Simulation summary

Compound, Case, Method, Remark, Mean energy of the lowest minority-spin V d level in the conduction band (above the valence band edge) [eV], Bottom of the lowest minority-spin V d level in the conduction band (above the valence band edge) [eV], Top of the lowest minority-spin V d level in the conduction band (above the valence band edge) [eV], Filling of the lowest minority-spin V d level in the conduction band [%], Share on V of the lowest minority-spin V d level in the conduction band [%]
Si (Fd-3m) with V on 3.12% of the Si sites (1.5×10²¹ cm⁻³), "periodic array of neutral dopants, at the undoped r2SCAN lattice, no spin-orbit coupling", HSE06 on r²SCAN geometries, not checked against measurements; its carriers are neither clearly free nor bound; the valence band edge is ill-defined, 2.46, 2.42, 2.49, 0.0, 37